Calculated properties

Q: What does optPBE-vdW give for a neutral Cu vacancy defect in Cu2 Mg1 Rh1 (P4/mmm) (32-atom simulation cell)?
A: The average DOS within approximately ±0.4 eV of the Fermi level is 0.535 states/eV per atom.